The (110) surface of NbPtAl [Cmcm] was studied in DFT (r2SCAN), where its work function equals 4.50 eV.

The (21-30) facet of BaPt5 [P6/mmm, hexagonal] was studied in DFT (r2SCAN), where its work function equals 3.81 eV.

Within DFT (PBEsol), the (0001) surface of V16Cd8C11 [R-3m] is found to have a work function of 4.44 eV.

The (111) facet of LaSnGe [Cmcm, orthorhombic] was studied in DFT (r2SCAN), where its work function equals 3.53 eV.

The (110) surface of SmPt3Ge [P4mm] was studied in DFT (r2SCAN), where its work function equals 4.14 eV.

Within DFT (r2SCAN), the (230) facet of YMg4Cu [Cmmm, orthorhombic] is found to have a work function of 3.68 eV.

Within DFT (LDA), the (131) facet of Pt4Si [Cmmm, orthorhombic] is found to have a work function of 5.74 eV.

Within DFT (r2SCAN), the (110) facet of MnCr2O6 [P42/mnm, tetragonal] is found to have a work function of 6.44 eV.

The (10-17) facet of BaYS2 [R-3m, rhombohedral] was studied in DFT (PBEsol), where its work function equals 1.77 eV.

The (101) facet of Nb5Ge3 [I4/mcm, tetragonal] was studied in DFT (r2SCAN), where its work function equals 4.02 eV.

The (111) surface of Pb3Ir3O11 [Pn-3] was studied in DFT (r2SCAN), where its work function equals 6.17 eV.

The (102) surface of MgNiAl2 [P4/mmm] (no spin) was studied in DFT (r2SCAN), where its work function equals 4.19 eV.

Within DFT (r2SCAN), the (0001) facet of V2Hg2C [P-3m1, trigonal] is found to have a work function of 4.65 eV.

The (11-20) facet of Mn2Fe7Si3 [P3m1, trigonal] was studied in DFT (r2SCAN), where its work function equals 4.71 eV.

Within DFT (PBEsol), the (001) facet of Y4Sb3O [P4/nmm, tetragonal] is found to have a work function of 3.97 eV.

The (0001) facet of SrCaN [R-3m, rhombohedral] was studied in r²SCAN+rVV10, where its work function equals 3.44 eV.